First-principles data

At the r2SCAN+rVV10 level, ZrO2:Ge (Pca2₁, Ge on 6.25% of cation sites) (epitaxially strained to the (001) plane of the polar phase at 0% biaxial strain, in its own lowest-energy orientation, single Zr30Ge2O64 SQS) shows a mean Bader charge on Ge atoms of 2.52 e, a mean Bader charge on Zr atoms of 2.69 e and a mean Bader charge on O atoms of -1.34 e.